crystal  space group  case  functional  remark  result
W2MoTe6  P-6m2, No. 187  Mo-site Nb, 1-in-4 replacement  r²SCAN+rVV10  -  theoretical max. energy gap near EF 0.838 eV; theoretical energy gap between occupied and unoccupied states 0.000 eV
Fe4Pd4Ni5  I4/m  -  EAM (force field)  -  lowest optical phonon frequency at Γ (imaginary shown as negative) 85.77 1/cm
In2MnZr2S6  C2/m, No. 12  neutral Cu interstitial defect, supercell size: 33 atoms  HSE06  not the ground state  theoretical max. energy gap near EF 0.940 eV; theoretical energy gap between occupied and unoccupied states 0.000 eV; M_tot per cell 14 μ_B; maximum local spin moment 4.526 μ_B
Sc3Ni4Ge4  Immm, No. 71  neutral Ni on the Ge site (9-fold site), 33-atom cell, μi = μi(pure element)  PBEsol  -  defect formation energy 1.7 eV
UScS3  Cmcm  Sb substituting for S (site 1 of 2), 16.7% Sb  HSE06  -  M_tot per cell 4.782 μ_B; maximum local spin moment 2.288 μ_B
Ga3AlN2As2  P1  -  PET-OMat-S (machine-learned potential)  -  average volume per atom 17 Å³/atom
TaFeAs  Pnma, No. 62  Ta-site vanadium, 1-in-8 replacement  HSE06  -  energy of substitution 0.3 eV
RbKMgH4  I4mm  (100) surface, 4.1 Å film  LDA  -  theoretical direct band gap 3.016 eV